At the constrained RPA (on r2SCAN's bands without spin) level, rhombohedral chromic chloride (R-3) (bands: r2scan) shows a repulsion U in the frontier d bands by constrained RPA of 3.8 eV, a Hund's coupling J in the frontier d bands by constrained RPA of 0.46 eV, a ratio U/W of the frontier d bands by constrained RPA of 5.70 and a ratio of the cost of moving an electron between two ions to its orbitals' spread by hopping of 6.18.
At the constrained RPA (on r2SCAN's bands without spin) level, CsHgCoF6 (I-4m2) (bands: r2scan) shows a repulsion U in the frontier d bands by constrained RPA of 4.8 eV, a Hund's coupling J in the frontier d bands by constrained RPA of 0.44 eV and a ratio U/W of the frontier d bands by constrained RPA of 1.53.
According to constrained RPA (on r2SCAN's bands without spin), Cr2O3 (R-3c) (bands: r2scan) has a repulsion U in the frontier d bands by constrained RPA of 3.2 eV, a Hund's coupling J in the frontier d bands by constrained RPA of 0.48 eV, a ratio U/W of the frontier d bands by constrained RPA of 1.38 and a ratio of the cost of moving an electron between two ions to its orbitals' spread by hopping of 1.81.
At the constrained RPA (on r2SCAN's bands without spin) level, strontium ferrate(VI) (I4_1/a) (bands: r2scan) shows a repulsion U in the frontier d bands by constrained RPA of 3.2 eV, a Hund's coupling J in the frontier d bands by constrained RPA of 0.29 eV, a ratio U/W of the frontier d bands by constrained RPA of 4.14 and a ratio of the cost of moving an electron between two ions to its orbitals' spread by hopping of 4.95.
At the constrained RPA (on PBEsol's bands without spin) level, copper(II) diselenite (C2/c) shows a repulsion U in the frontier d bands by constrained RPA of 3.2 eV, a ratio U/W of the frontier d bands by constrained RPA of 2.46 and a ratio of the cost of moving an electron between two ions to its orbitals' spread by hopping of 2.46.
According to constrained RPA (on r2SCAN's bands without spin), molybdenum(III) fluoride (Pm-3m) (bands: r2scan) has a repulsion U in the frontier d bands by constrained RPA of 6.3 eV, a Hund's coupling J in the frontier d bands by constrained RPA of 0.41 eV, a ratio U/W of the frontier d bands by constrained RPA of 3.36 and a ratio of the cost of moving an electron between two ions to its orbitals' spread by hopping of 3.89.
At the constrained RPA (on PBEsol's bands without spin) level, vanadous chloride (Fd-3m) shows a repulsion U in the frontier d bands by constrained RPA of 3.2 eV, a Hund's coupling J in the frontier d bands by constrained RPA of 0.41 eV, a ratio U/W of the frontier d bands by constrained RPA of 2.36 and a ratio of the cost of moving an electron between two ions to its orbitals' spread by hopping of 3.03.
At the constrained RPA (on r2SCAN's bands without spin) level, V4SeS8I4 (P4/nmm) (bands: r2scan) shows a repulsion U in the frontier d bands by constrained RPA of 1.7 eV, a ratio U/W of the frontier d bands by constrained RPA of 2.33 and a ratio of the cost of moving an electron between two ions to its orbitals' spread by hopping of 2.00.